- orthorhombic ordered Hf0.5Ti0.5Ge (Amm2, No. 38): r2SCAN+rVV10 (remark: doubtful: it includes the strain energy of another functional's geometry) enthalpy of formation -0.49 eV atom⁻¹
- rhombohedral ordered Hf0.75Zr0.25N (R-3m, No. 166): PBEsol enthalpy of formation -1.96 eV atom⁻¹
- hexagonal NiPdGe (P-62m, No. 189): SevenNet-0 (machine-learned potential) enthalpy of formation -0.35 eV atom⁻¹
- InGaSe2 (I4/mcm): r2SCAN enthalpy of formation -0.59 eV atom⁻¹
- rhombohedral GeSb2Se2Te2 (R3m, No. 160), freestanding sheet, number of layers: 1: rev-vdW-DF2 enthalpy of formation -0.11 eV atom⁻¹
- cubic ordered Mg0.5Zn0.5Rh2O4 (F-43m, No. 216): PBE enthalpy of formation -1.12 eV atom⁻¹
- orthorhombic ordered Sc0.25In0.5Ga0.25N (Cmmm, No. 65): PET-OMat-S (machine-learned potential) (remark: doubtful: the cell's symmetry or starting geometry may have kept it from a lower structure) enthalpy of formation -0.29 eV atom⁻¹
- orthorhombic TiTaC (Imma, No. 74): PBEsol enthalpy of formation -0.63 eV atom⁻¹